gamma-MnS (space group P63mc), spins up-down-up-down by hybrid DFT (HSE06) → net magnetization 0.00 μB/atom
V<sub>3</sub>Cr<sub>2</sub>C<sub>2</sub>N<sub>3</sub> (space group R3m) by N12 → net magnetization 0.44 μB/atom
Tl<sub>2</sub>LiMnH<sub>6</sub> (space group P-3m1), lattice fixed to that of Cs<sub>2</sub>LiMnH<sub>6</sub> by DFT (LDA) → net magnetization 0.21 μB/atom
Rb<sub>2</sub>MnI<sub>6</sub> (space group Fm-3m) by optB86b-vdW → net magnetization 0.34 μB/atom
TiPt<sub>6</sub>Ge<sub>6</sub> (space group P6/mmm) by r2SCAN+rVV10 → net magnetization 0.09 μB/atom
CoPd<sub>7</sub> (space group Fm-3m) by DFT-PBEsol (remark: doubtful) → net magnetization 0.50 μB/atom
RuNi2Pt2Pd (space group P4/mmm), -1% biaxial strain in the (001) plane by DFT (LDA) → net magnetization 0.19 μB/atom
Zr<sub>2</sub>FeIn<sub>3</sub> (space group P6<sub>3</sub>/mmc), lattice fixed to that of Zr<sub>2</sub>FeAl<sub>3</sub> by DFT (r2SCAN) → net magnetization 0.44 μB/atom